Calculated properties

We ran r2SCAN+rVV10 on AlGeAsO6 (Pc) and found that its vertical energy gap from the conduction band edge to the next band up is 1.56 eV, its closest approach in energy of the top valence band to the next lower band around the VBM is 0.11 eV, its hole effective mass in the lightest direction is 1.15 mₑ, its maximum eigenvalue of the hole effective-mass tensor is 15.42 mₑ, its depth of the highest opposite-spin valence state below the valence band maximum is 0.00 eV and its energy separation to the next band at the valence band maximum is 0.23 eV. We ran r2SCAN+rVV10 on PbSn3(SO4)4F8 (P1) and found that its vertical energy gap from the conduction band edge to the next band up is 1.68 eV, its closest approach in energy of the top valence band to the next lower band around the VBM is 0.02 eV, its hole effective mass in the lightest direction is 6.11 mₑ, its maximum eigenvalue of the hole effective-mass tensor is 23.69 mₑ, its depth of the highest opposite-spin valence state below the valence band maximum is 0.00 eV and its energy separation to the next band at the valence band maximum is 0.11 eV. When La4O4SeS2 (Amm2) is calculated with r2SCAN+rVV10, the vertical energy gap from the conduction band edge to the next band up is 0.77 eV, the closest approach in energy of the top valence band to the next lower band around the VBM is 0.10 eV, the hole effective mass in the lightest direction is 0.64 mₑ, the maximum eigenvalue of the hole effective-mass tensor is 3.47 mₑ, the depth of the highest opposite-spin valence state below the valence band maximum is 0.00 eV and the energy separation to the next band at the valence band maximum is 0.20 eV. When MgGeO3 ilmenite is calculated with r2SCAN+rVV10, the vertical energy gap from the conduction band edge to the next band up is 2.99 eV, the closest approach in energy of the top valence band to the next lower band around the VBM is 0.01 eV, the hole effective mass in the lightest direction is 2.91 mₑ, the maximum eigenvalue of the hole effective-mass tensor is 4.63 mₑ, the depth of the highest opposite-spin valence state below the valence band maximum is 0.00 eV and the energy separation to the next band at the valence band maximum is 0.13 eV. When BaSnF6 (R-3) is calculated with r2SCAN, the vertical energy gap from the conduction band edge to the next band up is 4.61 eV, the closest approach in energy of the top valence band to the next lower band around the VBM is 0.00 eV, the hole effective mass in the lightest direction is 13.71 mₑ, the maximum eigenvalue of the hole effective-mass tensor is 32.73 mₑ, the depth of the highest opposite-spin valence state below the valence band maximum is 0.00 eV and the energy separation to the next band at the valence band maximum is 0.10 eV. When Be6CdH12 (R-3) is calculated with r2SCAN+rVV10, the vertical energy gap from the conduction band edge to the next band up is 1.08 eV, the hole effective mass in the lightest direction is 1.50 mₑ, the maximum eigenvalue of the hole effective-mass tensor is 1.98 mₑ and the depth of the highest opposite-spin valence state below the valence band maximum is 0.00 eV. We ran r2SCAN on Bi2SiO5 (Cmc21) and found that its vertical energy gap from the conduction band edge to the next band up is 1.08 eV, its closest approach in energy of the top valence band to the next lower band around the VBM is 0.44 eV, its hole effective mass in the lightest direction is 0.74 mₑ, its maximum eigenvalue of the hole effective-mass tensor is 5.28 mₑ, its depth of the highest opposite-spin valence state below the valence band maximum is 0.00 eV and its energy separation to the next band at the valence band maximum is 0.57 eV. When CsTbMgTe3 (Cmcm) is calculated with r2SCAN+rVV10, the vertical energy gap from the conduction band edge to the next band up is 0.42 eV, the closest approach in energy of the top valence band to the next lower band around the VBM is 0.03 eV, the hole effective mass in the lightest direction is 0.24 mₑ, the maximum eigenvalue of the hole effective-mass tensor is 2.65 mₑ, the depth of the highest opposite-spin valence state below the valence band maximum is 0.00 eV and the energy separation to the next band at the valence band maximum is 0.10 eV. We ran r2SCAN+rVV10 on ordered Ge0.5Si0.5O2 (P3121) and found that its vertical energy gap from the conduction band edge to the next band up is 1.83 eV, its closest approach in energy of the top valence band to the next lower band around the VBM is 0.00 eV, its hole effective mass in the lightest direction is 4.35 mₑ, its maximum eigenvalue of the hole effective-mass tensor is 17.16 mₑ, its depth of the highest opposite-spin valence state below the valence band maximum is 0.00 eV and its energy separation to the next band at the valence band maximum is 0.24 eV. When TlGa2(BO3)3 (P-62c) is calculated with r2SCAN+rVV10, the vertical energy gap from the conduction band edge to the next band up is 0.12 eV, the closest approach in energy of the top valence band to the next lower band around the VBM is 0.00 eV, the hole effective mass in the lightest direction is 2.63 mₑ, the depth of the highest opposite-spin valence state below the valence band maximum is 0.00 eV and the energy separation to the next band at the valence band maximum is 0.00 eV. We ran r2SCAN+rVV10 on Cd(OH)Cl (R3m) and found that its vertical energy gap from the conduction band edge to the next band up is 3.99 eV, its closest approach in energy of the top valence band to the next lower band around the VBM is 0.00 eV, its hole effective mass in the lightest direction is 2.55 mₑ, its maximum eigenvalue of the hole effective-mass tensor is 3.56 mₑ, its depth of the highest opposite-spin valence state below the valence band maximum is 0.00 eV and its energy separation to the next band at the valence band maximum is 0.00 eV. We ran r2SCAN+rVV10 on SiBAsO6 (C2) and found that its vertical energy gap from the conduction band edge to the next band up is 1.37 eV, its closest approach in energy of the top valence band to the next lower band around the VBM is 0.19 eV, its hole effective mass in the lightest direction is 4.51 mₑ, its maximum eigenvalue of the hole effective-mass tensor is 19.58 mₑ, its depth of the highest opposite-spin valence state below the valence band maximum is 0.00 eV and its energy separation to the next band at the valence band maximum is 0.43 eV. When Ga3Al2O6(AsO4) (Pmn21) is calculated with r2SCAN+rVV10, the vertical energy gap from the conduction band edge to the next band up is 1.87 eV, the closest approach in energy of the top valence band to the next lower band around the VBM is 0.00 eV, the hole effective mass in the lightest direction is 3.97 mₑ, the maximum eigenvalue of the hole effective-mass tensor is 17.26 mₑ, the depth of the highest opposite-spin valence state below the valence band maximum is 0.00 eV and the energy separation to the next band at the valence band maximum is 0.14 eV. We ran r2SCAN+rVV10 on NaPrO2 (I41/amd) and found that its vertical energy gap from the conduction band edge to the next band up is 0.37 eV, its closest approach in energy of the top valence band to the next lower band around the VBM is 0.00 eV, its hole effective mass in the lightest direction is 0.66 mₑ, its depth of the highest opposite-spin valence state below the valence band maximum is 0.00 eV and its energy separation to the next band at the valence band maximum is 0.00 eV. When Li2MgC3 (P-4n2) is calculated with r2SCAN, the vertical energy gap from the conduction band edge to the next band up is 1.88 eV, the closest approach in energy of the top valence band to the next lower band around the VBM is 0.00 eV, the hole effective mass in the lightest direction is 0.48 mₑ, the depth of the highest opposite-spin valence state below the valence band maximum is 0.00 eV and the energy separation to the next band at the valence band maximum is 0.00 eV. We ran r2SCAN+rVV10 on GeSi2O6 (P42/mnm) and found that its vertical energy gap from the conduction band edge to the next band up is 0.99 eV, its closest approach in energy of the top valence band to the next lower band around the VBM is 0.58 eV, its hole effective mass in the lightest direction is 1.16 mₑ, its maximum eigenvalue of the hole effective-mass tensor is 1.81 mₑ, its depth of the highest opposite-spin valence state below the valence band maximum is 0.00 eV and its energy separation to the next band at the valence band maximum is 0.87 eV.